compound, case, functional, remark, initial-state In 1s binding-energy shift (relative to its element's mean in the defect-free film) [eV], initial-state In 1s binding-energy shift (relative to the same atom without the defect) [eV]
amorphous In-Ga-Zn oxide (In:Ga:Zn = 1:2:1), "In atom (bonded to 4 O; to 6 O without the defect; 2.52 Å from the defect) at an O vacancy holding one H (charge +1; as H on metal; the missing O was bonded to 3 In and 1 Ga; nearest metals In at 1.9 Å, In at 2.5 Å, In at 2.6 Å, Ga at 2.7 Å and Zn at 3.0 Å)", r2SCAN, "not checked against measurements; a learned potential made the glass; includes a lasting rearrangement of the glass; without the cell's charged background, about 0.2 eV higher per unit of positive charge; with the core hole its sign may differ", 0.51, 0.56
amorphous In-Ga-Zn-O (In:Ga:Zn = 2:1:1), "In atom (neighbours O at 2.05, 2.06, 2.25 and 2.47 Å; H at 1.79 Å; nearest metal In at 3.05 Å; 1.79 Å from the defect) at an O vacancy holding two H (charge 0; as two H on metals; the missing O was bonded to 4 In; nearest metals In at 1.9 Å, In at 2.4 Å, In at 2.6 Å, In at 3.5 Å and In at 3.6 Å)", r2SCAN, not checked against measurements; a learned potential made the glass; includes a lasting rearrangement of the glass; with the core hole its sign may differ, 0.84, 0.57
amorphous In-Ga-Zn-O (In:Ga:Zn = 4:2:3), "In atom (bonded to 7 O; 3.71 Å from the defect) at an O vacancy holding one H (charge -1; as H on metal; the missing O was bonded to 2 In and 2 Zn; nearest metals Zn at 1.8 Å, Zn at 1.9 Å, In at 2.1 Å, In at 2.5 Å and Zn at 3.6 Å)", r2SCAN, "not checked against measurements; a learned potential made the glass; it may ionize in a larger cell; metals trap two of the electrons, and in HSE06 such forms are almost never as stable as charge +1; without the cell's charged background, about 0.2 eV higher per unit of positive charge; with the core hole its sign may differ", 0.68, -0.02
a-InGaZnO₄ model prepared by cooling at 270 K/ps, "In atom (bonded to 5 O; 3.92 Å from the defect) at interstitial H (charge -1; as a hydroxyl; nearest metals In at 2.5 Å, In at 2.5 Å, In at 2.8 Å, Zn at 2.8 Å and In at 3.0 Å)", r2SCAN, "not checked against measurements; a learned potential made the glass; metals trap two of the electrons, and in HSE06 such forms are almost never as stable as charge +1; without the cell's charged background, about 0.2 eV higher per unit of positive charge; with the core hole its sign may differ", 0.00, -0.41